| Crystal | Space group | Case | Theory | IP [eV] |
|---|---|---|---|---|
| MgS2C2O6F6 | R-3 | sheet, 1 layer | r2SCAN+D3(BJ) | 8.36 |
| AmI2 | P21/c | (001) surface, 15.2 Å film | hybrid DFT (HSE06) | 4.60 |
| AgSbS | Pnma | (100) surface, 6.2 Å film | mBEEF | 5.03 |
| BiInSe3 | Pnma | (100) face, slab thickness = 9.8 Å | DFT (LDA) | 6.06 |